First-principles data

bare TiSi2 (001) substrate (C54 phase), S atom (bonded to Si and Ti of the surface) of reacted SO2 (split into 2 × O (on Si and Ti) and S (on Si and Ti)), θ = 0.64 nm⁻² by r2SCAN+rVV10 (remark: the thin slab distorts; the surface is metastable, as it has a lower form; other products may be lower) -> distance from adsorbate S to the bonded surface Si atom 2.24 angstrom, distance from adsorbate S to the bonded surface Ti atom 2.29 angstrom, vertical distance above the highest heavy atom of the adsorbate-free surface 1.9 angstrom